Calculated properties

## Cu4Zn (space group I4/m)
revPBE results
remark: doubtful: it includes the strain energy of another functional's geometry
ΔE_f: -0.06 eV per atom

## Sn6Ge8Si3C3 (space group Pm)
LDA results
ΔE_f: 0.46 eV per atom